[r2SCAN] GaCuRhCa₂ (space group Imm2): interband ε2 (0.5 eV) = 75, interband ε2 (0.75 eV) = 43, interband ε2 (1 eV) = 22, interband ε2 (1.25 eV) = 15, interband ε2 (1.5 eV) = 9.4, interband ε2 (2 eV) = 11
[r2SCAN] Sr3Zn2Si3 (space group Cmcm): colour CIELAB (L*) = 72, colour CIELAB (a*) = -4, colour CIELAB (b*) = 0.00, colour CIELAB (C*) = 4
[r2SCAN+rVV10] C6H8Na2O11S2 (space group P-1): electron density of states mass = 6.5 m_e, effective density of conduction states at 300 K = 4.2e+20 per cm³, distance to the next conduction band = 0.17 eV, hole mass = 6.5 m_e, hole density of states mass = 7.7 m_e, effective density of valence states at 300 K = 5.4e+20 per cm³
[r2SCAN] GaPdSc₂ (space group P4/mmm): colour CIELAB (L*) = 74, colour CIELAB (a*) = 4, colour CIELAB (b*) = 4, colour CIELAB (C*) = 5
[HSE06] bazirite (ZrBaSi₃O₉): computed least direct gap = 6.58 eV, computed band gap with spin-orbit coupling = 6.52 eV
[HSE06] SnCdAg₂Te₃S (space group Cm): computed least direct gap = 0.66 eV, computed band gap with spin-orbit coupling = 0.53 eV, computed least direct gap with spin-orbit coupling = 0.55 eV
[r2SCAN+rVV10] CuTl₂LiS₂ (space group Ibam): electrons per atom (filled shells, Tl 6s) = 1.8, band centre from the valence band top (filled shells, Tl 6s) = -5.25 eV, electrons per atom (filled shells, Tl 6p) = 1.1, electrons per atom (filled shells, Cu 3d) = 9.7, band centre from the valence band top (filled shells, Cu 3d) = -1.98 eV, electrons per atom (filled shells, S 3p) = 4.9
[r2SCAN] Al₅Ga₃La₂ (space group P-4m2): reflectance (450 nm) = 61 %, reflectance (550 nm) = 58 %, reflectance (633 nm) = 62 %, reflectance (650 nm) = 63 %